PBE run on ordered Hf0.5Zr0.5SiO4 in I-4m2, tetragonal, (110) in-plane biaxial strain of -0.5% finished: V/N = 11 Å^3/atom
PBE run on ordered Ge0.5Si2.5N4 in Pm, monoclinic, (001) in-plane biaxial strain of -1.5% finished: V/N = 11 Å^3/atom
MACE-MPA-0+D3(BJ) (machine-learned potential) run on Ba3O9Ti2Zr in P4mm, tetragonal, -1% axial strain in the [001] direction finished: V/N = 14 Å^3/atom
SCAN run on LaO7ScSi2 in C2, monoclinic finished: V/N = 13 Å^3/atom
GFN1-xTB (tight binding) run on ordered In0.8Ga0.2P0.4As0.6 in R3m, rhombohedral, (11-20) in-plane biaxial strain of +1% finished: V/N = 27 Å^3/atom
r2SCAN run on Si5C4Ge in Imm2, -2.25% biaxial strain in the (001) plane finished: V/N = 12 Å^3/atom
PBEsol run on Ag4NiPdSn2 in Pm, monoclinic, (001) in-plane biaxial strain of +1% finished: V/N = 17 Å^3/atom
PET-OMat-S (machine-learned potential) run on olivine-type AsFeLiO4 (remark: not the ground state) finished: V/N = 12 Å^3/atom
PBE run on CaLaO6Ti2 in Fm-3m, cubic finished: V/N = 12 Å^3/atom
PET-MAD-S 1.6 (machine-learned potential) run on ClHg2P in R3m, rhombohedral finished: V/N = 28 Å^3/atom
LDA run on ordered CsGeBr1.5I1.5 in Pmmm, orthorhombic, pressure: 1 GPa finished: V/N = 34 Å^3/atom
SevenNet-l3i5 (machine-learned potential) run on LaCo3B4O12 in R32, +3% biaxial strain in the (0001) plane finished: V/N = 11 Å^3/atom